[r2SCAN] a regular Si-Si bond near the interface of nitrided SiO2 on Si(001), 1.2 Å into the Si from interface 1, total charge 0, reaction: Si-Si + NH3 → Si-NH2 + H-Si (remark: one path at one site in one model; not checked against measurements): activation energy of the forward reaction = 2.09 eV, reverse activation energy = 1.41 eV, ΔE_rxn = 0.67 eV